Simulation summary

crystal, method, remark, result
Cr₃Si/In₂AsP(001) interface, r²SCAN with HSE06 band edges, this method failed a lab check: a barrier's change between two contacts on one III–V crystal; this method failed a lab check: a barrier's change between two nitrides or other such compounds on Si or Ge, Schottky barrier Φn -0.09 eV; Schottky barrier Φp 0.84 eV
Pt₃Sn(111) deposited on Zr-terminated orthorhombic perovskite-structured SrZrO₃(010), r²SCAN+rVV10 with HSE06 band edges, -, Schottky barrier Φn 2.66 eV
Zr₃Cu₄Si₂/β-Ga₂O₃(100) interface, r²SCAN with HSE06 band edges, this method failed its lab check, Schottky barrier Φn 0.10 eV; Schottky barrier Φp 4.08 eV
MgLa/Ge(111) interface, r²SCAN with HSE06 band edges, this method failed its lab check, Schottky barrier Φn 0.53 eV; Schottky barrier Φp 0.12 eV
Mg2Cu on diamond(111), r²SCAN with HSE06 band edges, this method failed its lab check, Schottky barrier Φn 4.44 eV; Schottky barrier Φp 0.86 eV
MoRh₃/diamond(111) interface, r²SCAN with HSE06 band edges, this method failed its lab check, Schottky barrier Φn 3.77 eV; Schottky barrier Φp 1.53 eV
ZrS(001) deposited on InPO₄(011), r²SCAN+rVV10 with HSE06 band edges, this method failed a lab check: a barrier's change between two metals on one substrate, Schottky barrier Φn 0.93 eV; Schottky barrier Φp 3.60 eV
"MnSi/Si(110) interface, with Pt segregation", r²SCAN with HSE06 band edges, this method failed its lab check, Schottky barrier Φn 0.62 eV; Schottky barrier Φp 0.50 eV
CrB/O-terminated diamond(111) interface, r²SCAN with HSE06 band edges, this method failed its lab check, Schottky barrier Φn 2.86 eV; Schottky barrier Φp 2.44 eV
CoSi₂(111) deposited on rhombohedral Ga₂O₃(0001), r²SCAN+rVV10 with HSE06 band edges, this method failed a lab check: a barrier's change between two metals on one substrate, Schottky barrier Φn 0.59 eV; Schottky barrier Φp 4.04 eV
Fe(110) deposited on Ti-terminated tetragonal perovskite-structured PbTiO₃(100), r²SCAN+rVV10 with HSE06 band edges, -, Schottky barrier Φn 0.54 eV
Ce(001) on YF3(010) (β-YF3 structure), r²SCAN+rVV10 with HSE06 band edges, -, Schottky barrier Φn 2.51 eV
Ge₀.₆Mg₀.₄O₁.₆/GaN gate stack, r²SCAN with hybrid band edges, a learned potential made the glass; this method failed a lab check: barrier for electrons, electron barrier height 1.127 eV
PaAs(100) deposited on LaBr₃(10-11), r²SCAN+rVV10 with HSE06 band edges, this method failed a lab check: a barrier's change between two metals on one substrate, Schottky barrier Φn 0.71 eV; Schottky barrier Φp 3.69 eV
monoclinic MoO₂(010) deposited on In₂Ge₂O₇(110), r²SCAN+rVV10 with HSE06 band edges, this method failed a lab check: a barrier's change between two metals on one substrate, Schottky barrier Φn 0.07 eV; Schottky barrier Φp 3.80 eV
Al₂O₃/InAlAs₂ gate stack, r²SCAN with hybrid band edges, a learned potential made the glass; this method failed its lab check, electron barrier height 1.977 eV; hole barrier height 3.912 eV